First-principles data

monoclinic InBiS$_3$ [C2/m]
functional: r²SCAN+D3(BJ)
remark: without LO-TO splitting
highest Γ-point phonon frequency: 312 cm⁻¹

cubic CaAg$_5$ [F$\bar{4}$3m]
functional: DFT-HSE06
average volume per atom: 20.6 A^3/atom

tetragonal SrCaS$_6$ [P$\bar{4}$]
functional: HISS+SOC
calculated direct band gap: 3.164 eV

triclinic Ge$_3$C$_5$ [P1]
functional: DFT-PBEsol
D$_{calc}$: 4.997 g/cm^3
average nearest-neighbor distance: 1.629 Å
lattice parameter a: 4.220 Å
lattice constant b: 4.549 Å
c-axis length: 5.477 Å
average distance from the C site to its 4 nearest neighbors: 1.863 Å

orthorhombic BaSr$_3$SbBr$_5$ [Imm2], -2.4% biaxial strain in the (010) plane
functional: DFT-PBEsol
average volume per atom: 35.1 A^3/atom

MgZn4S3Te2 [R3m]
functional: HSEsol
calculated VBM–CBM gap: 1.18 eV

roquesite (copper indium sulfide)
functional: DFT-HSE06
calculated direct band gap: 1.291 eV
measured: band gap 1.5 eV (chalcopyrite)

Cd2InPN4 [Pmn21]
functional: DFT-r2SCAN
remark: doubtful
low-frequency dielectric constant: 11.8

tetragonal HfPt$_2$Cu [P4/mmm]
functional: DFT-r2SCAN
lowest q = 0 optical phonon frequency ν$_{opt}$ (minus sign if imaginary): 93.34 cm⁻¹
phonon-limited basal-plane resistivity at 300 K: 47.49 μΩ cm
ρ$_{ph}$(300 K) along c: 13.35 μΩ cm
total EPC strength λ: 0.392
electron MFP at 300 K: 5.684 nm

CdSiCl6 [R-3]
functional: PET-MAD-S 1.6+D3(BJ) (machine-learned potential)
C$_{44}$: 21.70 GPa
VRH Poisson's ratio: 0.272
polycrystalline longitudinal sound velocity: 4.456 km s⁻¹
speed of sound (shear waves, polycrystal): 2.493 km s⁻¹
Debye temperature from elastic wave velocities: 296.6 K

TiMoGe2Si2 [Amm2], +2% uniaxial strain along [001]
functional: DFT-HSE06
mean density of states in a window of roughly ±0.2 eV centred on E$_F$: 0.331 states/eV per atom
energy relative to the unstrained structure: 5.540 meV per atom
applied uniaxial stress (σ > 0 for tension): 6.101 GPa

PbTi4O9 [C2]
functional: DFT-HSE06
D$_{calc}$: 4.673 g/cm^3
average nearest-neighbor distance: 1.859 Å
lattice parameter a: 7.600 Å
lattice constant b: 11.30 Å
c-axis length: 4.985 Å
angle between the a and c axes of the conventional cell: 115.8 deg